DFT results

[PBEsol ΔSCF on r2SCAN+rVV10 geometries] bare Ge(100) slab with p(2×2) dimer buckling, surface Ge atom (bonded to 3 Ge, and to Zn of the adsorbate; 0.4 Å below the adsorbate-free surface's top heavy atom) beside reacted ZnEt2 (split into C2H5Zn (on Ge) and C2H5 (on Ge)), coverage 0.78 × 10¹⁴ cm⁻² (remark: its lab check passed, but had no case like this; a 3p hole stands in for the 3d one; other products may be lower): core-level Ge 3d5/2 binding energy (from the vacuum level of the adsorbate-free surface, calibrated to one measured line) = 33.50 eV, core-level Ge 3d5/2 binding-energy shift (relative to the substrate's own line) = -0.32 eV